DFT results

K₃MnSc₃Se₈ (R3̄m) was studied in r²SCAN+rVV10, where its energy above hull equals 45 meV/atom, its cohesive energy equals 4.30 eV/atom and its density equals 3.92 g/cm³.
SrIr₂Zn₂B (P4/mmm) was studied in r2SCAN, where its field gradient Vzz (Sr) equals -4.68 ×10²¹ V/m², its field gradient's asymmetry (Sr) equals 0.00, its quadrupole coupling size (Sr) equals 34.5 MHz, its highest NQR line (Sr) equals 5.75 MHz, its field gradient Vzz (Zn) equals -5.87 ×10²¹ V/m² and its field gradient's asymmetry (Zn) equals 0.00.
ordered Hf₀.₅Ti₁.₅Mn (P4/mmm) was studied in r2SCAN, where its formation energy equals 0.0 eV per atom.
Within r2SCAN, Ti₃Ni₁₂Sn (P4/mmm) is found to have an interband ε2 (0.5 eV) of 13, an interband ε2 (0.75 eV) of 42, an interband ε2 (1 eV) of 47, an interband ε2 (1.25 eV) of 55, an interband ε2 (1.5 eV) of 56 and an interband ε2 (2 eV) of 36.
Bi2ZnVO6 (Cm) was studied in r²SCAN+U, where its electrons per atom (filled shells, Bi 6s) equals 1.7, its band centre from the valence band top (filled shells, Bi 6s) equals -9.29 eV, its electrons per atom (filled shells, Bi 6p) equals 1.4, its band centre from the valence band top (filled shells, Bi 6p) equals -4.49 eV, its electrons per atom (filled shells, Zn 3d) equals 9.9 and its band centre from the valence band top (filled shells, Zn 3d) equals -5.36 eV.
AuSb₃ (Cmmm) was studied in r²SCAN+rVV10, where its reflectance (450 nm) equals 88 %, its reflectance (550 nm) equals 89 %, its reflectance (633 nm) equals 89 % and its reflectance (650 nm) equals 89 %.
KCaBeBr₅ (C2/c) was studied in r²SCAN+rVV10, where its hole mass (at 8° from the normal to the bc plane) equals 2.1 m_e, its hole mass (at 8° from c) equals 6.0 m_e and its hole mass (along b) equals 7.6 m_e.
SrZn₂Ge₂ (C2/m) was studied in r2SCAN, where its interband ε2 (3 eV) equals 22 and its interband ε2 (5 eV) equals 7.5.
Within r²SCAN+rVV10, YAgBi₂S₅ (Cmc2₁) is found to have an electrons per atom (filled shells, S 3p) of 4.7 and a band centre from the valence band top (filled shells, S 3p) of -2.83 eV.
La₂Pd₄Pt₂P (I4/mmm) was studied in r2SCAN, where its plasma frequency equals 4.09 eV, its rms Fermi velocity equals 6.79 ×10⁵ m/s, its resistivity times mean free path equals 20.6 ×10⁻¹⁶ Ω m², its lowest plasma frequency equals 2.82 eV, its highest plasma frequency equals 5.86 eV and its resistivity times mean free path along best axis equals 10.1 ×10⁻¹⁶ Ω m².
Within r²SCAN+rVV10, C13H9Cl2N5 (P-1) is found to have a distance to the next valence band of 0.09 eV.
InNbB2O6 (Pmn21) was studied in r²SCAN shifted to the HSE06 gap, where its onset of direct absorption at 1 per μm equals 3.57 eV, its theoretical onset above band gap equals 0.31 eV, its onset of direct absorption at 10 per μm equals 3.71 eV, its direct absorption at 589 nm equals 0.00 per μm and its efficiency of an ideal solar cell 0.5 μm thick by direct absorption equals 1.1 %.
Within r2SCAN, Ca₄Cu₅O₁₀ (Cmme) is found to have an energy above hull of 5 meV/atom, a cohesive energy of 4.78 eV/atom and a density of 4.57 g/cm³.
Cs2NaAmF6 (Fm-3m) was studied in r2SCAN, where its mean Bader charge (Cs) equals 0.91 e, its mean Bader charge (Na) equals 0.91 e, its mean Bader charge (Am) equals 2.23 e and its mean Bader charge (F) equals -0.83 e.
Within HSE06, Ba2OsOF6 (Cc) is found to have a theoretical band gap of 2.4 eV.
La₄RhAl₁₂ (Im3̄m) was studied in r2SCAN, where its field gradient Vzz (La) equals 4.02 ×10²¹ V/m², its field gradient's asymmetry (La) equals 0.00, its quadrupole coupling size (La) equals 20.0 MHz, its highest NQR line (La) equals 4.29 MHz and its field gradient Vzz (Rh) equals 0.00 ×10²¹ V/m².